DFT results

DFT-r2SCAN run on trigonal Gd3Au2In (P-3m1) finished: compression modulus = 77 GPa
DFT-r2SCAN run on PdScO2 (P63/mmc) finished: compression modulus = 156 GPa
DFT-r2SCAN run on hexagonal CeOF2 (P63/mmc) finished: compression modulus = 170 GPa
DFT-r2SCAN run on tetragonal Th(SO4)(SeO4) (I-4m2) finished: compression modulus = 92 GPa
DFT-r2SCAN run on BaSrCe2O6 (R3) finished: compression modulus = 93 GPa
r2SCAN+rVV10 run on monoclinic SbO2F (C2/m) finished: compression modulus = 54 GPa
DFT-r2SCAN run on orthorhombic Ac2Au2ZnSn (Pmma) finished: compression modulus = 65 GPa
DFT-r2SCAN run on orthorhombic NaTcO3 (Pnma) finished: compression modulus = 146 GPa
r2SCAN+rVV10 run on trigonal yttrium oxycyanamide (Y2O2(CN2)) (P-3m1) finished: compression modulus = 133 GPa
DFT-PBE run on CsCl-type nickel beryllide finished: compression modulus = 185 GPa
DFT-r2SCAN run on B2 LaZn finished: compression modulus = 50 GPa
DFT-r2SCAN run on Li6MgMoO6F2 (Fm-3m) finished: compression modulus = 132 GPa